Simulation summary

DFT (r2SCAN) run on AlSb in F-43m, no. 216, Te substituting for Sb at the Sb core of a 30° Shockley partial, Burgers vector 1/6⟨112⟩, line along ⟨110⟩, glide plane (111), core structure: glide set, with its core atoms paired along the line, one defect per 17.5 Å of line finished: shortest interatomic distance to Te at the core in charge state -1 = 2.63 Å, Löwdin charge on Te at the dislocation core in charge state -1 = -0.04 e, lowest-energy site to core center distance (q = -1) = 1.1 Å, excess Voronoi volume of its most stable site in the clean dislocation core, for charge state -1 = 8.3 %